DFT results

[r2SCAN+rVV10] clean Ta(110) surface, surface Ta atom (bonded to 10 Ta, and to 2 O of the adsorbate; 0.1 Å above the adsorbate-free surface's top heavy atom) beside reacted H2O2 (split into 2 × OH (on Ta)), coverage 0.81 per nm² (remark: other products may be lower): minimum bond distance r_min(Ta–Ta) = 2.81 angstrom, longest Ta-Ta bond distance = 3.33 angstrom, shortest surface–adsorbate Ta–O distance = 2.22 angstrom, Ta-O bond length to adsorbate (max) = 2.25 angstrom